HSE predicts that the (O_N–Hf_Al) defect complex in wurtzite AlN (charge +1, spin 1/2, about C1 symmetry) has an integrated spin density summed over all Al sites of 0.32 electrons, an integrated spin density summed over all Hf sites of 0.35 electrons, an integrated spin density summed over all N sites of 0.24 electrons and an integrated spin density summed over all O sites of 0.09 electrons.